Computed values

* α-cristobalite SiO2(101) with a surface Si-H density of 4.9 nm⁻², etch step (*O)3SiH + H2O(g) → (*O)2SiH(OH) + *OH (H2O breaking the Si-O back bond), 1.63 nm² slab model: r²SCAN+rVV10 (remark: charges from the smooth valence density) Bader charge of the reacting Si atom at the transition state 3.11 e, Bader charge of the reacting H atom at the transition state 0.67 e